DFT results

MACE-MPA-0 (machine-learned potential) predicts that CdTiO3 in Pnma, orthorhombic has a formation enthalpy of -2.4 eV/atom. As measured, CdTiO3 (hexagonal, R-3) has a formation enthalpy of -1186.6 kJ/mol, or -2.4597 eV/atom (298 K).

vdW-DF2 gives Co3Cu3Sn2 in Amm2, orthorhombic (remark: doubtful: it includes the strain energy of another functional's geometry) a formation enthalpy of 0.4 eV/atom.

DFT (r2SCAN) gives K2Na2CuPdS4 in Cm, monoclinic a formation enthalpy of -1.0 eV/atom.

DFT (r2SCAN) gives Ca2LaAgS4 in P2/m (remark: doubtful: it includes the strain energy of another functional's geometry) a formation enthalpy of -2.0 eV/atom.

r²SCAN+D3(BJ)-ATM predicts that C12H16CdN2Te8 in C2/m, monoclinic has a formation enthalpy of 0.2 eV/atom.

r²SCAN+rVV10 predicts that SrCuSn2Ge in I4mm, tetragonal has a formation enthalpy of -0.4 eV/atom.

PET-OMat-S (machine-learned potential) gives ScTiPt in P-62m, hexagonal a formation enthalpy of -0.8 eV/atom.

DFT (r2SCAN) gives Cu2HPS4 in P1, triclinic (remark: doubtful: it includes the strain energy of another functional's geometry) a formation enthalpy of -0.3 eV/atom.

PET-OMat-S (machine-learned potential) predicts that HoTlSe2 in R-3m, rhombohedral has a formation enthalpy of -1.4 eV/atom.

BLYP predicts that RuNi3Cu2 in P3m1 (remark: doubtful: it includes the strain energy of another functional's geometry) has a formation enthalpy of 0.2 eV/atom.

vdW-DF3-opt1 gives Nb3Mo3SnGe in R3 a formation enthalpy of -0.2 eV/atom.

DFT (LDA) predicts that Na2TaBiS6 in R-3, rhombohedral (remark: doubtful: it includes the strain energy of another functional's geometry) has a formation enthalpy of -0.8 eV/atom.

DFT (r2SCAN) gives CdRhF6 in P-31c, trigonal a formation enthalpy of -2.0 eV/atom.

DFT (r2SCAN) predicts that TiNb2Si2 in P4/mbm, tetragonal has a formation enthalpy of -0.8 eV/atom.

DFT-PBEsol gives InLaAu2Zn2 in C2/m (remark: doubtful: it relaxed to a cell whose proportions differ from the given one's by over 8%) a formation enthalpy of -0.5 eV/atom.

DFT-PBEsol gives HfZrB in P2_1/m, monoclinic (P21/m configuration, 54% heteroatomic pairs) a formation enthalpy of -0.5 eV/atom.

DFT (LDA) predicts that FeAu in Pm-3m, cubic (remark: not the ground state; doubtful: it includes the strain energy of another functional's geometry) has a formation enthalpy of 0.4 eV/atom.

LAK predicts that Ta2Mn3Al in P4/mmm, tetragonal (remark: doubtful: it includes the strain energy of another functional's geometry) has a formation enthalpy of 0.0 eV/atom.

RPA@r²SCAN predicts that CrMoC2 in P-6m2, hexagonal has a formation enthalpy of 0.0 eV/atom.

DFT (LDA) predicts that TaCoAgAl in F-43m, cubic has a formation enthalpy of 0.0 eV/atom.

hybrid DFT (HSE06) gives SrY2Te4 in P2/m a formation enthalpy of -1.8 eV/atom.

LAK predicts that La5As4Bi in I4/mmm, tetragonal (remark: doubtful: it includes the strain energy of another functional's geometry) has a formation enthalpy of -1.6 eV/atom.

DFT-PBEsol predicts that Zn2PtO4 in Cmmm has a formation enthalpy of -1.1 eV/atom.

rev-vdW-DF2 predicts that PbSnO2 in Pmmn, orthorhombic has a formation enthalpy of -1.2 eV/atom.

hybrid DFT (HSE06) gives MgYCu4 in F-43m, cubic a formation enthalpy of -0.2 eV/atom.

SCAN gives KHgF3 in Pm-3m, cubic (remark: doubtful: it includes the strain energy of another functional's geometry) a formation enthalpy of -2.1 eV/atom.

DFT-PBEsol predicts that PuGe3 in Pm-3m (remark: not the ground state) has a formation enthalpy of -0.5 eV/atom.

RPA@r²SCAN predicts that Nb2TaAl in P4/mmm has a formation enthalpy of -0.2 eV/atom.

DFT (LDA) gives Tl3SbBr6 in Fm-3m, cubic (remark: doubtful: it includes the strain energy of another functional's geometry) a formation enthalpy of -0.8 eV/atom.

BEEF-vdW predicts that vacancy-ordered double perovskite Rb2PdBr6 in Fm-3m has a formation enthalpy of -1.2 eV/atom.

DFT (r2SCAN) gives SrCu3Ge4O12 in Im-3, cubic a formation enthalpy of -1.7 eV/atom.

DFT (r2SCAN) gives Cd7ZnSeTe7 in R3m, rhombohedral a formation enthalpy of -0.6 eV/atom.